Compound & Space group & Functional & Calculated smallest direct gap [eV] \\
\hline
tetragonal ordered Hf$_{0.5}$Zr$_{0.5}$O$_2$ & P$\bar{4}$m2 & HSE06@PBE & 6.364 \\